DFT results

rhombohedral Rb2AuF [R-3m, No. 166] was studied in DFT-r2SCAN, where its formation energy equals -1.5 eV/atom.

Within DFT (LDA), tetragonal NbNi2In [P4/mmm, No. 123] is found to have a formation energy of -0.2 eV/atom.